{"compound": "Au6Zn7 intermetallic", "space_group": "R-3m, no. 166", "method": "r2SCAN", "Drude plasma energy ħΩ_p [eV]": 5.82, "√⟨v_F²⟩ [×10⁵ m/s]": 9.43, "bulk resistivity × electron mean free path [×10⁻¹⁶ Ω m²]": 14.7, "smallest principal plasma frequency [eV]": 5.39, "maximum Drude plasma frequency [eV]": 6.03, "resistivity–mean free path product along the best axis [×10⁻¹⁶ Ω m²]": 14.0}
{"compound": "K5AsS4Cl2", "space_group": "Amm2, no. 38", "method": "r²SCAN+rVV10", "electron density-of-states effective mass [m_0]": 2.0, "effective conduction band density of states (300 K) [cm^-3]": 7.2e+19, "energy distance from the lowest conduction band to the next [eV]": 1.71, "hole effective mass mp* [m_0]": 2.5, "hole DOS effective mass [m_0]": 3.8, "Nv at 300 K [cm^-3]": 1.8e+20}
{"compound": "neodymium samarium chloride (NdSmCl3)", "space_group": "C2/m, no. 12", "method": "r²SCAN+rVV10", "remark": "4f levels left out", "E above hull [meV/atom]": 0.0, "mass density [g cm⁻³]": 4.79}
{"compound": "lithium cobalt oxide (Li4Co3O7)", "space_group": "P-1, no. 2", "method": "r²SCAN+U", "mean atomic volume [A^3/atom]": 8}
{"compound": "lutetium silicide (LuSi)", "space_group": "Cmcm, no. 63", "method": "r2SCAN", "enthalpy of formation [eV/atom]": -0.8}
{"compound": "potassium nickel neptunium selenide (KNiNpSe3)", "space_group": "P2_1/m, no. 11", "method": "r²SCAN+rVV10", "absolute local spin moment on Ni including SOC [μ_B]": 1.10, "absolute local spin moment on Np including SOC [μ_B]": 3.23, "absolute local spin moment on Se including SOC [μ_B]": 0.11}
{"compound": "lanthanum gallium germanide (La2Ga3Ge)", "space_group": "Pmm2, no. 25", "method": "r2SCAN", "ε2 at 0.5 eV excluding the intraband (Drude) term": 8.3, "ε2 at 0.75 eV excluding the intraband (Drude) term": 5.5, "ε2 at 1 eV excluding the intraband (Drude) term": 14, "ε2 at 1.25 eV excluding the intraband (Drude) term": 30, "ε2 at 1.5 eV excluding the intraband (Drude) term": 33, "ε2 at 2 eV excluding the intraband (Drude) term": 15}
{"compound": "Ir", "space_group": "R-3m, no. 166", "method": "r2SCAN", "small-sphere absorption in water over the 400–700 nm range [μm²/μm³]": 7.3, "small-sphere absorption in water over the 700–1350 nm range [μm²/μm³]": 2.2}